Simulation summary

r2SCAN+rVV10 gives Pt(MeCp)Me3 adsorbed on hydroxylated hexagonal La2O3(0001), with 10.0 OH per nm² (molecularly adsorbed at 0.83 per nm²) (remark: one of several forms of this termination; the surface is metastable, as it has a lower form) a shortest nonbonded distance from adsorbate H to surface La of 3.13 Å.